Computed values

At the r²SCAN level, MnTaB (space group P-62m) (remark: metallic, and in good metals electrons carry most of the heat) shows a ratio of bulk modulus to shear modulus of 1.42, a longitudinal elastic wave velocity (v_l) of 6.89 km/s, a transverse wave speed c_T of 4.15 km/s, an average elastic wave velocity v_m of 4.59 km/s, a Debye temperature T_D of 616 K and a glass limit of κ_lat of 1.7 W m-1 K-1.